According to r2SCAN+rVV10, perovskite-type BaTiO3 co-doped on the Ti sublattice with 1 Zn and 2 Nb per 8 formula units (lowest arrangement found, stress-free, space group Cm, pseudocubic axes a ≤ b ≤ c) (remark: not checked against measurements; includes local shifts around the defects) has a polar displacement parallel to a averaged over titanium sites of 0.067 angstrom, an average Ti polar off-centering along b of 0.116 angstrom and an average Ti polar off-centering along c of 0.116 angstrom.
According to a mean-field microkinetic model on rev-vdW-DF2 (worse than guessing on published processes), TiI4-then-Si3H8 thermal ALD of TiSi2 on Si/Ti-terminated C54 TiSi2(131) (a < b < c) (doses: 10 Pa for 2 s then 100 Pa for 10 s, with 5 s purges) (remark: this model missed its lab check; some by-products' volatility is assumed; by-products leave only because the model's crowding weakens their binding; self-limited growth) has a net Si gain per ALD cycle at a substrate temperature of 400 °C of 4.6 atoms/nm² and a net Ti gain per ALD cycle at a substrate temperature of 400 °C of 2.3 atoms/nm².
According to r2SCAN molecular dynamics, the recoil ejection of Si from the surface of Si3N4 (β phase) (10-10), bare prior to replacing 2 N with 3 O (0.8 per square nanometre) (kick along the outward normal to the Si atom, which has 3 Si-N and 1 Si-O bonds to the surface and lies 2.20 Å below the highest atom, 1.32 nm² cell at 0 K) (remark: not checked against measurements; from the kinematics of one elastic head-on hit from behind, so not a sputtering threshold) has a kinematic minimum of the He ion energy for producing the threshold recoil of 49.6 eV, a kinematic minimum of the Ne ion energy for producing the threshold recoil of 22.3 eV, a kinematic minimum of the Ar ion energy for producing the threshold recoil of 22.4 eV, a kinematic minimum of the Kr ion energy for producing the threshold recoil of 28.8 eV, a kinematic minimum of the Xe ion energy for producing the threshold recoil of 37.3 eV and a min. e-beam energy for threshold recoil of 227 keV.
At the RPBE-D3//r2SCAN+rVV10 level, SiH2(NEt2)2 adsorbed on bare hexagonal La2O3(0001) (coverage 0.62 per nm², intact) (remark: not checked against measurements) shows an energy of adsorption, negative when adsorption is favorable of -1.51 eV.